DFT results

crystal  symmetry  system  theory  remark  result
gas-phase dissociation AcOMe⁺ → CH3CO + OCH3⁺ (rearranged)  -  parent molecule: methyl acetate  ωB97M-V//ωB97X-D3(BJ)  not checked against measurements  dissociation energy at 0 K 1.32 eV
nitrogen incorporated in place of oxygen in an amorphous In-Ga-O network (In-to-Ga ratio of 1 to 2)  -  fourfold oxygen site, bonds before substitution 1.90, 1.90 and 1.97 Å to Ga and 2.54 Å to In, ε_F at the CBM, ½N2 and ½O2 as references  HSE06 (relaxed in HSE06)  a learned potential made the glass; not checked against measurements, and a related check on crystals missed; one site in one model  defect formation energy E^f[X^q] for q = +1 5.88 eV; defect formation energy E^f[X^q] for q = 0 4.82 eV; defect formation energy E^f[X^q] for q = -1 2.89 eV
the reaction cyclo[CH(SiI2)CHCHCHCH]* → (Cp)* + SiI2* on Si-terminated hexagonal MoSi2(10-11)  -  -  harmonic transition-state theory on RPBE//rev-vdW-DF2  the surface itself rearranges  log10(k_f/s⁻¹) at 200 °C 5.9; log10(k_f/s⁻¹) at 300 °C 7.3; log10(k_f/s⁻¹) at 400 °C 8.3; log₁₀(k_−1/s⁻¹), reverse step, per site with θ = 1 for each reacting adsorbate, T = 300 °C 2.3
amorphous Al2O3 with 7.2 OH/nm²  -  reaction [C5H7O2]* + Ru(tmm)(CO)3 → [C5H7O2]Ru(tmm)(CO)2* + CO (Ru(tmm)(CO)3 = tricarbonyl(trimethylenemethane)ruthenium) at a full inhibitor layer of acetylacetone (enol) (bound by Hacac + OH* → C5H7O2* + H2O; 3.6 per nm²), slab cell with a surface area of 1.11 nm²  HSE06-D3(BJ)//r²SCAN+rVV10  not checked against measurements; one patch of a glass that a learned potential made; the slab has a lower form  reaction energy to the adsorbed products, relative to the separated reactants 1.06 eV; ΔE_r for non-interacting reactants going to non-interacting products 1.09 eV
the reaction BCl3* → BCl2* + Cl* on Mo(110)  -  -  harmonic transition-state theory on RPBE//rev-vdW-DF2  -  log10(k_f/s⁻¹) at 200 °C 12.0; log10(k_f/s⁻¹) at 300 °C 12.2; log10(k_f/s⁻¹) at 400 °C 12.3; log₁₀(k_−1/s⁻¹), reverse step, per site with θ = 1 for each reacting adsorbate, T = 300 °C 4.5; log10 of the reaction probability per incident gas molecule at 300 °C 0.0
β-Si3N4(0001) substrate with reactive-site densities of 6.0 NH2/nm² and 6.0 NH/nm²  -  reaction N-H* + Ru(EtCp)2 → N-Ru(EtCp)* + EtCpH (first ligand exchange), lateral cell area of 1.50 nm²  r²SCAN+rVV10  -  Bader atomic charge Q(N) of the reacting atom in the transition-state structure -1.58 e; Bader atomic charge Q(H) of the reacting atom in the transition-state structure 0.30 e; Bader atomic charge Q(Ru) of the reacting atom in the transition-state structure 0.79 e
amorphous InGaZnO4 generated with a cooling rate of 270 K/ps  -  O atom (bonded to 2 In and 2 Zn; 3.22 Å from the defect) at interstitial H (charge -1; as H on metal; nearest metals Ga at 1.6 Å, Ga at 2.2 Å, In at 2.2 Å, Ga at 2.8 Å and Zn at 3.0 Å)  HSE06 on r²SCAN geometries  such values missed their lab check; a learned potential made the glass; usually not the lowest form at this charge; the sign means little, as η is near 1  nuclear quadrupole coupling constant C_Q of ¹⁷O -1.74 MHz
fluorinated (10-10)-oriented wurtzite ZnO, fluorine areal density 11.9×10¹⁴ cm⁻²  -  ligand transfer F* + HCOOH → HCOO* + HF, which hands HCOO to a top Zn atom (originally bonded to 4 F and 1 O), A = 1.34 nm² per surface cell  transition-state theory on r²SCAN+rVV10  this method missed its lab check on barriers; a lower path may exist; the products lie above the transition state; the surface is metastable, as it has a lower form  log10 of the unimolecular rate constant in s⁻¹ at 150 °C, adsorbed state to transition state 7.2; log10 of the unimolecular rate constant in s⁻¹ at 250 °C, adsorbed state to transition state 8.2; log10 of the unimolecular rate constant in s⁻¹ at 350 °C, adsorbed state to transition state 8.9
CoSi2 (cobalt disilicide)  Fm-3m, cubic  -  r²SCAN  not checked against measurements  bulk ballistic conductance per unit area along [001] at 300 K 0.793 ×10¹⁵ S/m²
gas-phase reaction SiH2Br2 + NH3 → SiH2Br(NH2) + HBr  -  -  ωB97M-V//PBE0-D3(BJ)  -  reaction enthalpy at 298 K 22.1 kJ/mol; Gibbs free energy of reaction at 298 K and 1 bar 21 kJ/mol; Gibbs free energy of reaction at 500 K and 1 bar 20 kJ/mol; Gibbs free energy of reaction at 700 K and 1 bar 19 kJ/mol
the reaction Ru(cod)(CO)3* → Ru(CO)3* + cod* on Ru(0001)  -  cod: 1,5-cyclooctadiene  optB88-vdW//rev-vdW-DF2  the same calculation in rev-vdW-DF2 missed its lab check  E_a,app (from the gas-phase reactant) -1.71 eV
Si substituting for Al at the Σ5 (310)[001] symmetric tilt grain boundary in L12 Al3Sc  -  substituting for Al 1.8 Å from the boundary plane, one solute atom per 1.06 nm²  r²SCAN  not checked against measurements  segregation energy from substitutional solution in the Al3Sc bulk (negative when the solute is bound) -0.52 eV
reaction 1/2 [RhCl3]2(g) + SiH3CH3(g) → Rh(s) + SiCl3CH3(g) + 3/2 H2(g)  -  -  ωB97M(2) with measured sublimation enthalpies  the same calculation in ωB97M-V missed its lab check  heat of reaction at 298 K (ΔH) -4.89 eV
amorphous oxide of In and Zn in the atomic ratio 1:5  -  O atom (bonded to 1 In and 3 Zn; 3.54 Å from the defect) at an O vacancy (charge +2; the missing O was bonded to 4 Zn; nearest metals Zn at 2.1 Å, Zn at 2.5 Å, Zn at 2.6 Å, Zn at 2.7 Å and Zn at 3.7 Å)  LAK on r²SCAN geometries  such values missed their lab check; a learned potential made the glass; includes a lasting rearrangement of the glass  nuclear quadrupole coupling constant C_Q of ¹⁷O 3.26 MHz
the gas-phase abstraction TaF5 + CH3 → TaF4 + CH3F  -  -  ωB97M-V//ωB97X-D3(BJ)  -  κ_Eckart (highest TS, 100 °C) 2.2; κ_Eckart (highest TS, 200 °C) 1.6; κ_Eckart (highest TS, 300 °C) 1.4; κ_Eckart (highest TS, 400 °C) 1.3
intermetallic LiHg3  P63/mmc, hexagonal  r2SCAN-relaxed structure  r²SCAN + spin-orbit coupling + Boltzmann transport with a constant mean free path  the same calculation in r2SCAN missed its lab check  ordinary R_H at 295 K (H ∥ a, low-field limit, negative if electron-like) -1.15 ×10⁻¹⁰ m³/C; low-field ordinary Hall coefficient R_H at 295 K for B ∥ c -0.411 ×10⁻¹⁰ m³/C; ordinary R_H at 295 K (low-field limit, directional average, negative if electron-like) -0.901 ×10⁻¹⁰ m³/C
H atom transfer from adsorbed H2O to the Al-terminated RuAl(100) surface, leaving OH*  -  -  rev-vdW-DF2  -  length of the breaking O-H bond in the transition state 1.27 angstrom; ν‡ (magnitude of the imaginary frequency, fixed slab) 1261 cm⁻¹; q_Bader(ads) at the TS -0.54 e; zero-point vibrational energy correction to the forward reaction barrier -0.17 eV
splitting of the Si(OH)-Si bond by OH⁻ at a (111)-type corner atom of a water-solvated ten-atom silicon cage with dangling bonds saturated by hydrogen  -  reactants plus 3 explicit H2O, etchant conc. 1 M, direct non-adduct route  ωB97M-V/SMD//B3LYP-D4  this method missed its lab check  E_el(reactant complex) − E_el(separated reactants) -81.9 kJ/mol; electronic energy of the first transition state relative to the separated reactants (Si-O forms, Si-Si breaks and H transfer) -3.9 kJ/mol; relative electronic energy of the bond-cleaved intermediate with a new group on the central atom (separated reactants as zero) -62.7 kJ/mol; relative electronic energy of TS2 (H transfer, separated reactants as zero) -40.4 kJ/mol; E_el(product complex) − E_el(separated reactants) -144.2 kJ/mol
gaseous ZnEtCl⁺  -  doublet, cation of: chloro(ethyl)zinc  ωB97X-D3(BJ)  -  energy of zero-point vibrations 1.717 eV
reaction [Ga(C2H3N3)(H2O)5]³⁺ ⇌ [Ga(C2H3N3)(OH)(H2O)4]²⁺ + H⁺ in aqueous solution  -  ligand, in any protonation state: 1,2,4-triazole  r²SCAN-D4/SMD//B3LYP-D4 with 12 explicit outer waters  the same calculation in ωB97M-V/SMD missed its lab check; the method's mean absolute error on like measurements is 2.6 log units  pKa (25 °C) 3.4
initially clean Cu(111) after adsorption of 1.5 H atoms per nm²  -  reaction 1/2 H2(g) → H(surface), A = 0.66 nm² per surface cell  r²SCAN+rVV10  this method missed its lab check  coverage-averaged reaction energy, 0 → this coverage -0.37 eV
electron-impact cracking of TaF2(OH) gas to TaF2⁺ + OH + 2e⁻  -  -  ωB97M-V//ωB97X-D3(BJ)  not checked against measurements  0 K thermochemical threshold energy 13.68 eV
monoclinic hafnium oxide  P21/c, monoclinic  Tc substituting for Hf, spin state with total moment 2 μB for defect charge +1 and 3 μB for defect charge 0  DD-r²SCAN + one-dimensional multiphonon theory with HSE06 coupling  the host also self-traps holes; from an extrapolated curve; depends on where the coupling is taken; such values missed their lab check badly, and real capture can be far faster  hole capture cross section by direct multiphonon emission at 300 K for the defect in charge state 0 2.6e-17 cm²
baddeleyite (zirconia)  -  Pd in an interstitial position, at the energy minimum of the migration path  GGA-PBEsol  not checked against measurements  defect relaxation volume for q = 0 10.1 Å3
pristine Si(001)(2×1)  -  band of the symmetric Si-H stretch of SiH3 bonded to Si (one mode per cell) at the reacting site after the step SiH4(g) → SiH3* + H* (at the two atoms of one dimer (bare Si and bare Si)), A_cell = 2.4 nm²  rev-vdW-DF2  not checked against measurements; the product may have lower forms  IR intensity per cell with the field normal to the surface 13 km/mol
interstitial C near the interface of SiO2 with the polar 4H-SiC faces, (0001) and (000-1)  -  2.4 Å into the 4H-SiC from interface 2, the C face, (000-1), of 4H-SiC against SiO2, bonded to 2 C at charge +2, bonded to 2 C + 2 Si at charge -2  HSE  one site in one model; one charge is only metastable; this method missed its lab check  -1/-2 CTL referenced to the 4H-SiC VBM 3.27 eV; -1/-2 transition level below the CBM of 4H-SiC -0.14 eV; defect level (-1/-2) above E_V of a-SiO2 5.66 eV; depth of the (-1/-2) defect level below the conduction band edge of amorphous SiO2 1.82 eV
gas-phase reaction GeMe3(NEtMe) → GeMe3 + NEtMe  -  -  ωB97M(2)//PBE0-D3(BJ)  not checked against measurements  bond dissociation energy at 298 K (as an enthalpy) 321.9 kJ/mol
non-crystalline SiBCN with 8 atom % H (represented by Si28B24N54C8H10)  -  reaction B-C + H2O → B-OH + H-C of one molecule with one B-C bond, at one 1.6 Å bond picked as typical, with the attacked B bonded to 2 N and 1 C, and the leaving C to 4 B at angles of 108°, 118° and 119° to the bond, with the molecule beside it, before it reacts  r²SCAN+rVV10  the glass is a bond-switching model  Bader charge on B at the site of attack 2.16 e; q_Bader(leaving C) -2.46 e; QTAIM charge of the molecule's O atom -1.25 e; AIM charge on the hydrogen atom being transferred 0.60 e
gas-phase dissociative ionization e⁻ + SiH3(Me-amd) → SiH2(Me-amd)⁺ + H + 2 e⁻  -  Me-amd: N,N'-dimethylacetamidinato  PBE0-D3(BJ)//ωB97X-D3(BJ)  not checked against measurements  0 K thermochemical threshold energy 8.09 eV
gaseous H3PO4  -  name: phosphoric acid  B2GP-PLYP-D3(BJ)//ωB97X-D3(BJ)  not checked against measurements; the ion is at best metastable  AEA -0.04 eV; anion VDE 0.49 eV
the gas-phase dissociative ionization e⁻ + GeOBr → GeO⁺ + Br + 2 e⁻  -  -  PBE0-D3(BJ)//ωB97X-D3(BJ)  not checked against measurements  0 K thermochemical threshold energy 11.82 eV
monoclinic (P21/c) HfO2 with Al on 6.25% and Ce on 3.12% of cation sites and compensating vacancies on 1.56% of O sites  -  fully relaxed, single Hf29Al2CeO63 SQS  HSE06 on r²SCAN+rVV10 geometries  not checked against measurements  calculated band-gap energy (counting any defect levels) 3.9 eV